Calculated properties

La2BiS (R-3m) by GGA-PBEsol -> min. optical phonon freq. at Γ (imag. as negative) 95.84 cm-1
AlCo₂Fe₂ (R-3m) by EAM (force field) -> min. optical phonon freq. at Γ (imag. as negative) 172.1 cm-1
AgSb₂Te₄ (R-3m) by rVV10 -> min. optical phonon freq. at Γ (imag. as negative) 33.43 cm-1
CuPdZrMg (F-43m) by PET-OMat-S (machine-learned potential) -> min. optical phonon freq. at Γ (imag. as negative) 84.44 cm-1
Sc₇Y₃ (C2/m) by PET-MAD-S 1.6 (machine-learned potential) -> min. optical phonon freq. at Γ (imag. as negative) 77.80 cm-1
Rh3Pt7 (C2/m) by GGA-PBEsol -> min. optical phonon freq. at Γ (imag. as negative) 69.84 cm-1
Cs₂TeCl₄Br₂ (I4/mmm) by GGA-PBEsol -> min. optical phonon freq. at Γ (imag. as negative) 28.98 cm-1
NiPtFe₄ (Pmmm) by PET-OMat-S (machine-learned potential) (remark: doubtful: it relaxed to a cell whose proportions differ from the given one's by over 8%) -> min. optical phonon freq. at Γ (imag. as negative) 90.65 cm-1